silicon dangling bond bonded to three C with P substituted for the silicon atom, near the interface of Al2O3 on 4H-SiC(0001), interface 1 (Al2O3 on the silicon face, (0001), of 4H-SiC), 0.9 Å into the 4H-SiC by HSE (remark: one site in one model; this method missed its lab check) → isotropic hyperfine constant a_iso for P-31 on the atom carrying the most spin, charge state -1 487.5 MHz